{"formula": "SrBC2Br", "sg": "P21", "xc": "DFT-r2SCAN", "bulk elastic modulus [GPa]": 76}
{"formula": "lead(II) orthovanadate", "sg": "R-3m", "xc": "DFT-PBE", "ρ [g/cc]": 7.22, "decomposition energy (negative if stable) [meV/atom]": 30, "crystal binding energy relative to isolated atoms [eV per atom]": 5.31}
{"formula": "Li5Cr2H13", "sg": "P1", "xc": "DFT-r2SCAN", "maximum local moment m_max [μB]": 2.57, "magnetisation μ_0M [T]": 0.00, "energetic preference for ferromagnetism over the lowest-lying alternative ordering [meV per magnetic atom]": -12}
{"formula": "RbAgB2Se4", "sg": "P2/m", "xc": "r²SCAN+rVV10", "atomic volume [Å3/atom]": 25}
{"formula": "Fr2BiNpO6", "sg": "Fm-3m", "xc": "DFT-HSE06", "calculated minimum direct energy gap [eV]": 2.66}
{"formula": "GaAlSb2", "sg": "P-4m2", "xc": "DFT-r2SCAN", "ρ [g/cc]": 4.84, "decomposition energy (negative if stable) [meV/atom]": 4, "crystal binding energy relative to isolated atoms [eV per atom]": 3.13}
{"formula": "anhydrite III (calcium sulphate)", "sg": "P6222", "xc": "G0W0@r²SCAN", "minimum over k of E_c(k) − E_v(k) in r2SCAN-based G0W0 [eV]": 9.39, "ΔE_g (direct minus fundamental, G0W0 from r²SCAN) [eV]": 0.00}
{"formula": "HfTaFe4", "sg": "F-43m", "xc": "DFT-r2SCAN", "magnetic moment [Bohr magnetons per atom]": 1.2}
{"formula": "TlScTe2", "sg": "R-3m", "xc": "DFT-r2SCAN", "ρ [g/cc]": 6.57, "decomposition energy (negative if stable) [meV/atom]": -56, "crystal binding energy relative to isolated atoms [eV per atom]": 3.75}
{"formula": "antimony selenide bromide", "sg": "Pnma", "xc": "HSE06 with spin-orbit coupling", "calculated energy band gap [eV]": 1.8, "experiment": "band gap = 1.84 eV (SbSI type)"}
{"formula": "HfTi2O6", "sg": "C2/m", "xc": "r²SCANh", "calculated minimum direct energy gap [eV]": 3.80, "ρ [g/cc]": 6.71, "decomposition energy (negative if stable) [meV/atom]": 224}
{"formula": "LuMnCo4", "sg": "Cmmm", "case": "double counting: fixed, kelvin: 1200", "xc": "PBEsol+DMFT at 1200 K with a fixed double counting", "magnetic-ion share of the DMFT DOS at the gap edge where that share is smaller (0 if gapless or if a wide band sets the gap) [%]": 0.0}